Computed values

We ran r2SCAN on U3BiN4 [P4/mmm, #123] and found that its average QTAIM charge of Bi is -0.92 e, its average QTAIM charge of U is 2.24 e and its average QTAIM charge of N is -1.45 e.